r²SCAN+rVV10 predicts that LaAs₂ in P2₁/c has an elastic constant C46 of -2.0 GPa.

DFT (r2SCAN) gives CuAu₂ in I4/mmm a copper 3d density of states at the Fermi energy per eV per copper atom of 0.10 and a gold 5d density of states at the Fermi energy per eV per gold atom of 0.088.

r²SCAN+rVV10 predicts that recoil-free γ-ray resonance absorption by antimony-121 in InSb₃S₆ in Cmc2₁ has a mean IS (vs. InSb) of -6.40 mm/s.

r²SCAN+rVV10 shifted to the HSE06 gap predicts that AgIn4AlTe8 in P-42m has a static refractive index n(0) of 2.95, a high-frequency dielectric constant ε_∞ of 8.71, an index of refraction n for 589 nm light of 3.33, a zero-frequency electronic birefringence Δn(0) of 0.073, a refractive-index anisotropy at 589 nm of 0.381 and an energy at which direct absorption first reaches 1 per micrometre of 1.29 eV.

DFT (r2SCAN) predicts that CaHf₂N₃ in Immm has a plasma energy of 3.09 eV, a root-mean-square Fermi velocity of 4.14 ×10⁵ m/s, a product of electrical resistivity ρ and carrier mean free path λ of 24.5 ×10⁻¹⁶ Ω m², a lowest plasma frequency ω_p of 2.54 eV, a plasma frequency along the direction where it is highest of 3.89 eV and a resistivity–mean free path product along the best axis of 15.4 ×10⁻¹⁶ Ω m².

r²SCAN+rVV10 shifted to the HSE06 gap gives C₂₀H₆F₁₂O₁₂S₄ in P1̄ a static refractive index n(0) of 1.80, a high-frequency dielectric constant ε_∞ of 3.22, an index of refraction n for 589 nm light of 1.90, a zero-frequency electronic birefringence Δn(0) of 0.454, a refractive-index anisotropy at 589 nm of 0.651 and an energy at which direct absorption first reaches 1 per micrometre of 3.10 eV.

r²SCAN+rVV10 gives Sr₂SnTe₄ in Ama2 a mean atoms-in-molecules (AIM) charge on Sr of 1.50 e, a mean atoms-in-molecules (AIM) charge on Sn of 0.77 e and a mean atoms-in-molecules (AIM) charge on Te of -0.94 e.

DFT (r2SCAN) predicts that La₂Pt₉In in Cmmm has a 5s orbital population per In atom (occupied states) of 1.2, an occupied In 5s band centre relative to E_F of -6.77 eV, a 5p orbital population per In atom (occupied states) of 2.2 and an occupied In 5p band centre relative to E_F of -3.97 eV.